DFT results

Task: estimate the PBE0-D3(BJ)/SMD//B3LYP-D4 result for the aqueous cleavage of the In-O bond of In(OH)2(H2O)-OIn(OH)2(H2O) (a cluster model of In2O3) by HF with H3O⁺ (3 further explicit waters, etchant at 1 mol/L, its parts already together, a path on which the metal first binds the new group) (remark: this method missed its lab check; the change with temperature is unreliable; a structure keeps a stray imaginary mode; the metal has fewer neighbors than in many solids, so may react far more easily than its film; the metal may hold too few waters; ωB97M-V's barriers on metals are below measured ones; forms with a further bridge, which can be much lower, were left out).
Answer: log10 of the Eyring rate per bond in s⁻¹ (80 °C, 1 mol/L of preassociated etchant) 6.9

Task: estimate the r²SCAN+rVV10 result for the band of the Al-N stretch of NH2 bonded to Al (the higher in wavenumber of 2 such; one mode per cell) at the reacting site before the step N-H* + MoO2Cl2 → N-MoO2Cl* + HCl on AlN(10-10), with one NH2 on each top Al and one H on each top N (0.9 nm² cell) (remark: not checked against measurements; less sure, as it couples to atoms that were held).
Answer: infrared intensity (per cell, field normal to the surface) 130 km/mol

Q: What does r²SCAN+rVV10 give for the band of the O-H stretch of weakly hydrogen-bonded OH bonded to Si (the lower in wavenumber of 2 such; one mode per cell) at the reacting site before the step O-SiMe3* + AlMe3 → O-AlMe2* + SiMe4 (earlier: SiMe3(NMe2) binds at O-H and loses NMe2 as HNMe2) on α-cristobalite SiO2(101) slab bearing 4.9 single silanols (≡Si-OH) per square nanometer of surface (cell covering 1.6 square nanometres) (remark: such values missed their lab check in r2SCAN+rVV10; rough for a hydrogen-bonded group)?
A: The anharmonic wavenumber (Morse estimate) is 3499 cm-1.

Q: What does PBEsol give for bulk diffusion of Y in Rh (remark: the same calculation in r2SCAN missed its lab check)?
A: The energy of the substitutional Y above the most stable state of Y there is 0.00 eV and the energy of the pair of substitutional Y and a vacancy on Rh sites above the most stable state of Y there is 1.53 eV.

Task: estimate the r2SCAN result for Bi diffusion in bulk fcc Ir (remark: this method missed its lab check).
Answer: activation energy including any defect formation 3.49 eV

Q: What does r2SCAN give for an extra C atom in amorphous WN (in one cell, at the most stable site, with nearby atoms W 2.01, W 2.01, W 2.22, W 2.22, W 2.31 Å away) (remark: a most stable site has a host atom moved to another place, and a lower one may have been missed; a learned potential made the glass)?
A: The Bader charge of C is -1.43 e, the rough partial volume of C is 5.2 Å³ and the largest displacement of a host atom (one of N) is 3.15 Å.

Task: estimate the RPBE result for Zn/TaC(100) (single adatom, bare surface) (remark: the same calculation in r2SCAN+rVV10 missed its lab check on metal adatoms).
Answer: adsorption energy from the free atom (negative if bound) -0.164 eV

Q: What does r2SCAN give for diffusion of the pair of substitutional B and a vacancy on Si sites in bulk NiSi2 (remark: this method missed its lab check)?
A: The migration barrier is 1.54 eV.

Q: What does ωB97M-V//r²SCAN+rVV10 give for B2H6 adsorbed on bare wurtzite ZnO(10-10) (coverage 0.75 per nm², intact) (remark: not checked against measurements; at best metastable, as a reacted form is lower in r2SCAN+rVV10)?
A: The adsorption energy (negative if bound) is -0.66 eV.

Q: What does HSE06 on r²SCAN+rVV10 geometries give for strontium and zirconium co-doped zinc blende GaN, 4.17 at.% Sr and 4.17 at.% Zr on the cation sublattice (no applied stress, one SQS realization with cell contents Ga44Sr2Zr2N48) (remark: not checked against measurements)?
A: The highest filled level relative to the wurtzite phase's (aligned at the anions) is 0.41 eV and the lowest empty level relative to the wurtzite phase's (aligned at the anions) is -0.17 eV.

Q: What does HSE06-D3//r²SCAN+rVV10 give for adsorbed MoCl5 on clean GaN(10-10) (molecular adsorption, coverage 1.01 nm⁻²) (remark: not checked against measurements; partly dissociated, with a bond stretched by over 18%; at best metastable, as a reacted form is lower in r2SCAN+rVV10)?
A: The adsorption energy (negative if bound) is -5.09 eV.

Task: estimate the rev-vdW-DF2//r²SCAN+rVV10 result for HBr* on m-ZrO2(001) fluorinated with 7.5 bridging F per nm² (molecular adsorption, coverage 0.93 nm⁻²) (remark: not checked against measurements; at best metastable, as a reacted form is lower in r2SCAN+rVV10).
Answer: adsorption energy (negative if bound) -0.47 eV

Q: What does LAK on r²SCAN geometries give for an O atom (bonded to 1 Ga and 2 Zn; 3.89 Å from the defect) at interstitial H (charge +1; as a hydroxyl; nearest metals Zn at 2.3 Å, Zn at 2.3 Å, Ga at 2.4 Å, Zn at 2.5 Å and Ga at 3.0 Å) in amorphous Ga-Zn oxide (Ga:Zn = 1:1) (remark: such values missed their lab check; a learned potential made the glass)?
A: The quadrupole coupling C_Q of ¹⁷O is 3.53 MHz.

Q: What does HSE06 on r²SCAN geometries give for an O atom (bonded to 1 Ga and 2 Zn; 1.98 Å from the defect) at interstitial H (charge +1; as a hydroxyl; nearest metals In at 2.6 Å, In at 2.7 Å, In at 2.7 Å, Ga at 2.8 Å and In at 3.0 Å) in In-Ga-Zn oxide (amorphous, 3:2:1 metal atomic ratio) (remark: such values missed their lab check; a learned potential made the glass)?
A: The quadrupole coupling C_Q of ¹⁷O is -4.24 MHz.

Q: What does ωB97M-V/SMD//B3LYP-D4 give for the aqueous cleavage of the Si-O bond of SiF-O at a bridgehead of the cage Si(OSiH2O)3SiH (a cluster model of SiO2) by HF with H3O⁺ (3 further explicit waters, etchant at 1 mol/L, its parts already together, associative path) (remark: this method missed its lab check)?
A: The electronic energy of the reactant complex relative to the separated reactants is -28.9 kJ/mol, the electronic energy of the first transition state relative to the separated reactants (Si-F forms and H transfer) is -12.0 kJ/mol, the electronic energy of the first intermediate relative to the separated reactants (adduct) is -22.5 kJ/mol, the electronic energy of the second transition state relative to the separated reactants (H transfer) is -20.3 kJ/mol, the electronic energy of the second intermediate relative to the separated reactants (adduct) is -26.5 kJ/mol and the electronic energy of the third transition state relative to the separated reactants (Si-O breaks) is -26.0 kJ/mol.

Task: estimate the HSE06 result for a gallium-on-hafnium substitution neighboring a tungsten-on-hafnium substitution in HfZrO4 [Pc] (polar orthorhombic phase, Hf and Zr in alternate (001) planes, charge -1, spin 1, about C1 symmetry, nucleus: W with 7 O at 1.99 to 2.30 Å, part of the defect and with the most spin) (remark: transition-metal guests' couplings missed their lab check; much of the isotropic part may be the PAW potential's error; the PAW potential made test molecules' isotropic parts too large; the orbital term is left out, and may be large; the isotropic part lacks core polarization; in a test radical the isotropic part was over 25% off the all-electron value).
Answer: principal ¹⁸³W hyperfine value (smallest in size) -163 MHz, principal ¹⁸³W hyperfine value (middle in size) -191 MHz and principal ¹⁸³W hyperfine value (largest in size) -195 MHz